Computed values

Within rev-vdW-DF2, the band of the Si-O stretch of OH bonded to Si (mixed with the motion of the slab's own bonds; the higher in wavenumber of 2 such; 2 modes per cell) at the reacting site after the step O-HfCl3* + H2O → O-HfCl2(OH)* + HCl (earlier: HfCl4 binds at O-H and loses Cl as HCl) on OH-terminated α-cristobalite SiO<sub>2</sub>(101) with 4.9 single Si-OH groups per nm² (1.6 nm² surface cell) (remark: such values missed their lab check in r2SCAN+rVV10; the product may have lower forms) is found to have an intensity-weighted ⟨ν̃_harm⟩ of 966 1/cm.